BaHf4N6 (barium hafnium nitride) in P2/m, (001) slab by r2SCAN meta-GGA => γ_surf 0.59 J/m²
Pb3SnO6 (lead tin oxide) in R3 by r2SCAN meta-GGA => shear modulus G 50 GPa, elastic modulus 131 GPa
ZnAs2O4 in Pnma by r²SCAN+rVV10 => net magnetization 0.00 μB/atom
RbTaNb2O8 in P2/c by HSE06 hybrid DFT => calculated band-gap energy 5.05 eV
SnBa3Si3Se in R3c by HSE06 hybrid DFT => calculated lowest direct bandgap 1.46 eV, calculated Eg^SOC 1.46 eV
KCu2TaS4 (potassium copper tantalum sulfide) in Ama2 by r2SCAN meta-GGA => net magnetization 0.00 μB/atom
Sr4PdSe3 (strontium palladium selenide) in Pm-3m by G0W0@r²SCAN (with r²SCAN's spin-orbit coupling added) => calculated direct bandgap Eg,dir (G0W0 with SOC) 3.13 eV, calculated direct QP gap minus fundamental QP gap (G_0W_0, SOC included) 0.03 eV
LaLuB2O6 in Pmc21 by r2SCAN meta-GGA => bulk modulus B 144 GPa